Calculated properties

At the r2SCAN level, Y2Sc4AlN7 (R-3m) shows a lattice constant a of 3.226 Å and a lattice constant c of 55.17 Å.
At the r2SCAN level, ZrFe (Pm-3m) shows a lattice constant a of 3.158 Å.
At the PBEsol level, Cu substituting for Mn in MnAu4Al2 (I4/mmm) (1 in 4) shows a lattice constant a of 5.875 Å, a lattice constant c of 6.822 Å, a mean distance from the doped site to its 12 nearest neighbours of 2.763 Å and a change in volume per atom of -0.604 %.
According to r2SCAN, Pt2NiAl3 (P4/mmm) has a lattice constant a of 2.996 Å, a lattice constant c of 9.049 Å, a density of 10.83 g/cm³, a mean distance to the nearest neighbour of 2.580 Å and a mean distance from Pt to its 14 nearest neighbours of 2.803 Å.
At the r2SCAN level, Ba3Mg4Zn4 (I-42m) shows a lattice constant a of 8.629 Å and a lattice constant c of 8.629 Å.
At the r2SCAN level, W4Ir5Zn (P4/mmm) shows a lattice constant a of 2.780 Å, a lattice constant c of 18.94 Å, a density of 19.99 g/cm³, a mean distance to the nearest neighbour of 2.713 Å and a shortest distance between two atoms of 2.665 Å.
At the r2SCAN level, Sb_Ti in Cs2TiF6 (cesium hexafluorotitanate(IV)) (Fm-3m) (1 in 4) shows a lattice constant a of 9.089 Å, a mean distance from the doped site to its 6 nearest neighbours of 2.037 Å and a change in volume per atom of 1.826 %.
At the HSE06+D3 level, Hf3S5Te (R3) shows a lattice constant a of 6.352 Å, a lattice constant c of 19.00 Å, a density of 6.176 g/cm³, a mean distance to the nearest neighbour of 2.567 Å and a mean distance from Hf to its 6 nearest neighbours of 2.589 Å.